Computed values

formula & symmetry & observed & theory & B$_{0}$ [GPa] \\
\hline
TiWAl2 & I4/mmm & - & EAM (force field) & 114 \\
Zr2NbC & P63/mmc & - & PET-OMat-S (machine-learned potential) & 137 \\
wurtzite aluminum phosphide & - & AlP (F-43m): bulk modulus 95 GPa & GFN1-xTB (tight binding) & 69 \\
Cu$_{2}$CdSiSe$_{4}$ & No. 82 & - & PET-MAD-S 1.6 (machine-learned potential) & 63 \\
Hg$_{2}$ZnSe$_{3}$ & No. 119 & - & PET-OMat-S+D3(BJ) (machine-learned potential) & 52 \\
potassium tetrafluorogallate & No. 119 & - & PET-MAD-S 1.6+D3(BJ) (machine-learned potential) & 31 \\
titanium arsenide & No. 225 & - & PBEsol & 128 \\
In$_{3}$P$_{2}$Sb & No. 44 & - & MACE-MPA-0 (machine-learned potential) & 56 \\